Task: estimate the r2SCAN result for Sn2InCa (space group P4/mmm).
Answer: incompressibility 47 GPa

Task: estimate the r2SCAN result for Ti3Zn (space group I4/mmm).
Answer: perceptual lightness L* 80, CIELAB a* 2, CIELAB b* (+ yellow, − blue) 4 and C* (CIELAB color) 4

Task: estimate the HSE06 result for SnLa4SeS2 (space group P2/m).
Answer: theoretical E_gap 0.00 eV

Q: What does r2SCAN+rVV10 give for C26H24Br2CuN4O8 (space group P-1)?
A: The electric field gradient (EFG) Vzz at copper nuclei is -13.5 ×10²¹ V/m², the EFG asymmetry parameter η at the Cu site is 0.07, the Cu quadrupolar coupling constant CQ (absolute value) is 72.1 MHz, the highest pure quadrupole resonance frequency of copper is 36.1 MHz, the electric field gradient (EFG) Vzz at bromine nuclei is 73.2 ×10²¹ V/m² and the EFG asymmetry parameter η at the Br site is 0.09.

Q: What does r2SCAN+rVV10 give for CuSm2CsSe4 (space group Cmcm) (remark: 4f levels left out)?
A: The dE_g/dP is -47.8 meV/GPa, the theoretical hydrostatic deformation potential of the gap (dE_g/dlnV) is 2.40 eV, the theoretical direct band gap deformation potential ∂Eg,dir/∂ln V is 1.65 eV and the modulus of hydrostatic compression is 50.3 GPa.

Q: What does r2SCAN give for CuRhCa2 (space group Amm2)?
A: The ρλ along the worst axis is 55.3 ×10⁻¹⁶ Ω m².

Task: estimate the r2SCAN result for Ga2AuCu4 (space group Immm).
Answer: ωp 7.64 eV, square root of the mean-square Fermi velocity 10.2 ×10⁵ m/s, electrical resistivity times electron MFP 8.86 ×10⁻¹⁶ Ω m², plasma frequency along the direction where it is lowest 6.70 eV, maximum Drude plasma frequency 8.29 eV and resistivity × MFP along the best axis 7.95 ×10⁻¹⁶ Ω m²

Q: What does r2SCAN give for Al2CoTa6 (space group P-62m)?
A: The average volume of tantalum atoms by Bader partitioning is 17.6 Å^3, the average volume of cobalt atoms by Bader partitioning is 15.4 Å^3 and the average volume of aluminum atoms by Bader partitioning is 14.2 Å^3.